DFT results

Within GGA-PBEsol, a random distribution of Zn on the Cu sublattice of Cu (space group Fm3̄m, no. 225) (25.0 defects per 100 lattice sites) is found to have a typical Zn–Zn nearest-neighbor distance of 2.59 Å, a typical distance d(Zn–Cu) to the closest Cu atom of 2.52 Å and a typical Cu–Cu nearest-neighbor distance of 2.52 Å. Within GGA-PBEsol, a (111)-oriented BaTiO₃/CaTiO₃ perovskite superlattice (period of 3 + 1 cation planes, relaxed to zero stress, space group P1, axes apc ≤ bpc ≤ cpc) (remark: not checked against measurements; the cell is polar, so this may be a frozen ferroelectric's response) is found to have a P_ionic from formal oxidation states of 31.7 μC/cm2. Within GGA-PBEsol, Ru₃₅Zr₆₅ as a non-crystalline solid (melted and then quenched) (remark: not fully relaxed; a learned potential made the glass) is found to have a ρ of 8.15 g/cm³. Within HISS + transition-state theory with r2SCAN prefactors, an O vacancy with one H inside, in amorphous InWO (cation ratio In:W = 5:1) (site average) (remark: a learned potential made the glass; not checked against measurements; in r2SCAN it would probably ionise first at some sites) is found to have a log10 of the rate in Hz at 100 °C for the lowest-barrier hop that takes H off a metal and into a hydroxyl, charge +1 of -4.0, a log10 of the rate in Hz at 250 °C for the lowest-barrier hop that takes H off a metal and into a hydroxyl, charge +1 of 0.9 and a log10 of the rate in Hz at 400 °C for the lowest-barrier hop that takes H off a metal and into a hydroxyl, charge +1 of 3.6.